Computed values

When P substituting for Mo at the coincidence interface of tetragonal MoSi2(110) with two sheets of graphene (most stable site, one solute atom per 0.71 nm², matched at 4:13 surface cells, rotated by 13.9°, graphene strained by 2.1% and 1.8%) is calculated with r²SCAN+rVV10 (remark: an idealized interface, with no sites tried inside the graphene), the minimum P-Si distance from the solute is 2.27 Å, the minimum P-Mo distance from the solute is 2.67 Å, the net atomic charge of the P solute (Bader) is -1.10 e and the Voronoi volume VV of solute P is 17.3 Å³. We ran r²SCAN on P-for-Si substitutional defect at the coincidence heterointerface between C54 TiSi2(001) and N-terminated TiN(111) (lowest-energy configuration, one solute atom per 1.38 nm² of interface, 7:19 surface-cell coincidence, in-plane rotation of 4.2°, in-plane strains of -3.1% and -3.6% in TiN, a the shortest and c the longest lattice vector) (remark: an idealized interface, with no sites tried inside the TiN) and found that its minimum P-Si distance from the solute is 2.27 Å, its minimum P-Ti distance from the solute is 2.50 Å, its net atomic charge of the P solute (Bader) is -1.55 e and its Voronoi volume VV of solute P is 15.7 Å³.